Calculated properties

bare Ge(100), with buckled dimers (p(2×2)), Br atom (bonded to Ge of the surface; one of 2 alike) of reacted Br2 (split into 2 × Br (on Ge)), coverage 0.78 per nm²
functional: PBEsol ΔSCF on r2SCAN+rVV10 geometries
remark: its lab check passed, but had no case like this; other products may be lower
Br 3d5/2 core ionization energy (relative to the vacuum level of the surface with no adsorbate, calibrated using one experimental peak): 73.37 eV

clean W(110), Br atom (bonded to 3 W of the surface; one of 2 alike) of reacted TiBr4 (split into Br2Ti (on W) and 2 × Br (on W)), coverage 0.88 per nm²
functional: r2SCAN ΔSCF on r2SCAN+rVV10 geometries
remark: its lab check passed, but had no case like this; other products may be lower
EB(Br 3d5/2) (EF = 0, calibrated to one experimental line): 69.93 eV

amorphous HfO2 with a surface fluorine density of 6.7 nm⁻², Br atom (bonded to H, and to Hf of the surface; donating an H bond to F) of intact adsorbed HBr, coverage 0.84 per nm²
functional: r2SCAN ΔSCF on r2SCAN+rVV10 geometries
remark: its lab check passed, but had no case like this; one small patch, and a learned potential made the glass; the surface is metastable, as it has a lower form; at best metastable, as a reacted form is lower; a bond of the surface opens
Br 3d5/2 core ionization energy (relative to the vacuum level of the surface with no adsorbate, calibrated using one experimental peak): 75.76 eV